We ran SevenNet-l3i5+D3(BJ) (machine-learned potential) on InAl5SbAs5 (space group Pmm2) and found that its bulk modulus K is 66 GPa. We ran SevenNet-l3i5 (machine-learned potential) on Cu<sub>2</sub>CdSiSe<sub>3</sub>Te (space group Cm) (at 0.5 GPa) and found that its bulk modulus K is 58 GPa. We ran SevenNet-0 (machine-learned potential) on HfMgTi2P2 (space group I4mm) and found that its bulk modulus K is 113 GPa. When NbRu<sub>5</sub>Al<sub>4</sub> (space group P4/mmm) is calculated with HSE06, the bulk modulus K is 231 GPa. When V<sub>2</sub>Ru (space group P-3m1) is calculated with MACE-MPA-0 (machine-learned potential), the bulk modulus K is 246 GPa. When ordered MoSn<sub>0.5</sub>Si<sub>0.5</sub> (space group R3m) is calculated with PET-OMat-S (machine-learned potential), the bulk modulus K is 162 GPa. When Ti<sub>2</sub>V<sub>3</sub>Fe (space group R-3m) is calculated with SevenNet-0 (machine-learned potential), the bulk modulus K is 165 GPa. We ran LDA on Tl<sub>3</sub>ClBr<sub>2</sub> (space group P-3m1) and found that its bulk modulus K is 28 GPa. When Ca<sub>2</sub>YSe<sub>3</sub> (space group P-3m1) (on the lattice of Ca2YS3) is calculated with GGA-PBEsol, the bulk modulus K is 101 GPa. We ran MACE-MPA-0 (machine-learned potential) on TaNb2Si2 (space group P4/mbm) and found that its bulk modulus K is 230 GPa. We ran r²SCAN on CaP<sub>4</sub> (space group P2<sub>1</sub>/c) and found that its bulk modulus K is 53 GPa. When MgAu<sub>5</sub>Ag<sub>2</sub> (space group I4/mmm) is calculated with PET-OMAD-S (machine-learned potential), the bulk modulus K is 129 GPa.